Simulation summary

We ran r2SCAN+rVV10 on C2H5OH on the adsorbate-free ZrN(100) surface (adsorbed as the whole molecule, 0.73 per square nanometre) and found that its closest bonding distance of adsorbate O to surface Zr is 2.40 angstrom, its O-H(ads)···N hydrogen bond length (shortest, H···N) is 2.22 angstrom, its largest change in carbon-oxygen bond length on adsorption is 0.017 angstrom and its largest change in oxygen-hydrogen bond length on adsorption is 0.016 angstrom.